Calculated properties

When AuGa on amorphous ZrO2 is calculated with r2SCAN with HSE06 band edges (remark: a learned potential made the glass; doubtful), the hole barrier is 3.84 eV.

When the Sn$_{3}$Pt/ZrO$_{2}$ interface is calculated with r2SCAN with HSE06 band edges (remark: a learned potential made the glass; doubtful), the hole barrier is 3.65 eV.

When the AuHf/SiO$_{2}$ interface is calculated with r2SCAN with HSE06 band edges (remark: a learned potential made the glass; doubtful), the hole barrier is 5.06 eV.

When the CdRu/HfO$_{2}$ interface is calculated with r2SCAN with HSE06 band edges (remark: a learned potential made the glass; doubtful), the hole barrier is 4.13 eV.

When NbTi on amorphous HfO2 is calculated with r2SCAN with HSE06 band edges (remark: a learned potential made the glass; doubtful), the hole barrier is 4.23 eV.

When the Mg$_{3}$Ti/SiO$_{2}$ interface is calculated with r2SCAN with HSE06 band edges (remark: a learned potential made the glass; doubtful), the hole barrier is 5.84 eV.

We ran r2SCAN with HSE06 band edges on the Os$_{3}$Mn/Al$_{2}$O$_{3}$ interface (remark: a learned potential made the glass; doubtful) and found that its hole barrier is 3.82 eV.

When the IrNi/Al$_{2}$O$_{3}$ interface is calculated with r2SCAN with HSE06 band edges (remark: a learned potential made the glass; doubtful), the hole barrier is 3.81 eV.

We ran r2SCAN with HSE06 band edges on the Ta$_{3}$Ru/HfSiO$_{4}$ interface (remark: a learned potential made the glass; doubtful) and found that its hole barrier is 4.69 eV.

When amorphous ErTaO4 on 4H-SiC is calculated with r2SCAN with hybrid band edges (remark: a learned potential made the glass; 4f levels left out), the hole barrier is 2.25 eV.

When the AlLa/HfO$_{2}$ interface is calculated with r2SCAN with HSE06 band edges (remark: a learned potential made the glass; doubtful), the hole barrier is 4.62 eV.

We ran r2SCAN with hybrid band edges on the Ba$_{0.7}$La$_{0.3}$O$_{1.15}$/4H-SiC heterojunction (remark: a learned potential made the glass) and found that its hole barrier is 1.54 eV.

We ran r2SCAN with HSE06 band edges on the Pt$_{3}$Ba/Al$_{2}$O$_{3}$ interface (remark: a learned potential made the glass; doubtful) and found that its hole barrier is 4.69 eV.

When the V/Al$_{2}$O$_{3}$ interface is calculated with r2SCAN with HSE06 band edges (remark: a learned potential made the glass; doubtful), the hole barrier is 4.57 eV.

We ran r2SCAN with HSE06 band edges on the La/Al$_{2}$O$_{3}$ interface (remark: a learned potential made the glass; doubtful) and found that its hole barrier is 4.90 eV.

We ran r2SCAN with hybrid band edges on the Ta$_{0.8}$Zr$_{0.2}$O$_{2.4}$/4H-SiC heterojunction (remark: a learned potential made the glass) and found that its hole barrier is 2.04 eV.